DFT results

PBEsol with a finer k-mesh on r2SCAN+rVV10 geometries run on a shorted capacitor of polar (Pca21) HfO2 (001) between Ti-ended TiN(111) electrodes, 8 cation planes thick, rock-salt TiN strained to fit the film, abrupt single-domain model, polarization counted from cubic fluorite, with 1/2 O added and 1/2 H added for each outermost cation at its top interface, polarized away from the top interface (remark: not checked against measurements; includes any change in the interface's reconstruction) finished: energy change from the stoichiometric interface (relative to O2 and H2 at 0 K, uncorrected) = -5.65 eV per OH added